First-principles data

Cs$_2$NaP (P6$_3$/mmc, hexagonal) was studied in SevenNet-0 (machine-learned potential) (remark: without LO-TO splitting), where its highest zone-center phonon frequency equals 160 cm⁻¹.
Within PBEsol, ordered Hg$_{0.25}$Mg$_{0.75}$Se$_{0.75}$Te$_{0.25}$ (P3m1, trigonal) (remark: without LO-TO splitting) is found to have a highest zone-center phonon frequency of 284 cm⁻¹.
Within PBEsol, CsRb2ReO4 (I-4) (remark: without LO-TO splitting) is found to have a highest zone-center phonon frequency of 842 cm⁻¹.
Within PET-OMat-S (machine-learned potential), Fe$_3$Rh$_5$ (P4/mmm, tetragonal) (remark: without LO-TO splitting) is found to have a highest zone-center phonon frequency of 272 cm⁻¹.
Within SevenNet-0 (machine-learned potential), Sr2CuPAs (Cmc21) (remark: without LO-TO splitting) is found to have a highest zone-center phonon frequency of 262 cm⁻¹.
Within PET-OMat-S (machine-learned potential), TiMoCo5Pt (Pmm2) (remark: without LO-TO splitting) is found to have a highest zone-center phonon frequency of 259 cm⁻¹.
Within PBEsol, MnRu (Pm$\bar{3}$m, cubic) (at the lattice parameters of MnFe) (remark: without LO-TO splitting) is found to have a highest zone-center phonon frequency of 309 cm⁻¹.
Pt$_2$Ni$_3$In$_4$ (P3m1, trigonal) was studied in PBEsol (remark: without LO-TO splitting), where its highest zone-center phonon frequency equals 276 cm⁻¹.